DFT results

At the PBEsol on HSE06 geometries level, Ge_{i} in zinc-blende SiGe (F-43m) (an ordered alloy, charge +1, spin 1/2, about Cs symmetry, nucleus: Ge with 4 Ge at 2.44 to 2.60 Å and 1 Si at 2.47 Å, part of the defect, 2.47 Å from the atom with the most spin) (remark: this charge is never the stable one; the isotropic part lacks core polarization) shows a ⁷³Ge Fermi contact hyperfine interaction of -33.8 MHz and a uniaxial part (A∥ − A_iso)/2 of the Ge-73 hyperfine tensor of -1.36 MHz. According to HSE06, the (C_{O} + Ge_{Si}) complex in alpha-quartz SiO2 (P3221) (charge 0, spin 1, about C1 symmetry, nucleus: Ge with 3 O at 1.73 to 1.74 Å and 1 C at 1.85 Å, part of the defect, 1.85 Å from the atom with the most spin) (remark: the isotropic part lacks core polarization) has a ⁷³Ge Fermi contact hyperfine interaction of 14.3 MHz and a uniaxial part (A∥ − A_iso)/2 of the Ge-73 hyperfine tensor of 0.95 MHz. At the PBEsol on HSE06 geometries level, the (V_{Ge} + F_{i}) complex in alpha-Ge (at the measured lattice, charge -2, spin 1/2, about C1 symmetry, nucleus: Ge with 4 Ge at 2.45 to 2.46 Å, 2.46 Å from the atom with the most spin) (remark: probably depends on the cell's size; sensitive to the k-mesh; the isotropic part lacks core polarization) shows a ⁷³Ge Fermi contact hyperfine interaction of -11.0 MHz and a uniaxial part (A∥ − A_iso)/2 of the Ge-73 hyperfine tensor of -1.34 MHz. According to DD-PBE0 on HSE06 geometries, V_{Ge} in argutite (GeO2) (charge -2, spin 1, about Ci symmetry, nucleus: Ge with 6 O at 1.87 to 1.94 Å, 3.27 Å from the atom with the most spin, mean of 2 alike) (remark: the isotropic part lacks core polarization) has a ⁷³Ge Fermi contact hyperfine interaction of 0.68 MHz and a uniaxial part (A∥ − A_iso)/2 of the Ge-73 hyperfine tensor of -0.04 MHz. According to HSE06, Ge_{N} in wurtzite GaN (P63mc) (charge +1, spin 1, about C3v symmetry, nucleus: Ge with 4 Ga at 2.26 to 2.35 Å, part of the defect and with the most spin) (remark: the isotropic part lacks core polarization) has a ⁷³Ge Fermi contact hyperfine interaction of 14.2 MHz and a uniaxial part (A∥ − A_iso)/2 of the Ge-73 hyperfine tensor of 14.2 MHz. At the HSE06 level, the (Ge_{Si} + Zn_{Si}) complex in Si-I (charge -1, spin 1/2, about Cs symmetry, nucleus: Ge with 3 Si at 2.38 to 2.39 Å and 1 Zn at 2.55 Å, part of the defect and with the most spin) (remark: sensitive to the k-mesh; the isotropic part lacks core polarization) shows a ⁷³Ge Fermi contact hyperfine interaction of -55.9 MHz and a uniaxial part (A∥ − A_iso)/2 of the Ge-73 hyperfine tensor of -18.4 MHz. At the DD-PBE0 on HSE06 geometries level, the (Ge_{Al} + V_{Al}) complex in corundum (Al2O3) (charge +1, spin 3/2, about C3 symmetry, nucleus: Ge with 6 O at 1.86 to 1.94 Å, part of the defect, 3.82 Å from the atom with the most spin) (remark: a state with opposed spins is lower; the ground state is unsure; the isotropic part lacks core polarization) shows a ⁷³Ge Fermi contact hyperfine interaction of 0.26 MHz and a uniaxial part (A∥ − A_iso)/2 of the Ge-73 hyperfine tensor of -0.03 MHz. At the DD-PBE0 on HSE06 geometries level, Ge on Si's site next to a vacancy of C in 4H-SiC (P63mc) (4H polytype, charge -1, spin 1/2, on the hexagonal site of C and the hexagonal site of Si, about C1 symmetry, nucleus: Ge with 3 C at 1.99 to 2.02 Å, part of the defect, 2.97 Å from the atom with the most spin) (remark: the isotropic part lacks core polarization) shows a ⁷³Ge Fermi contact hyperfine interaction of -62.3 MHz and a uniaxial part (A∥ − A_iso)/2 of the Ge-73 hyperfine tensor of -3.91 MHz.